Calculations on Sn5SbTe4 (I4/m, no. 87) with r²SCAN+rVV10 yield a nearest neighbours (Sn–Sb) of 3.05 Å and a nearest neighbours (Sn–Te) of 3.12 Å.